Calculated properties

NaRhF6 (space group R-3) by r2SCAN => volume 13 Å³ per atom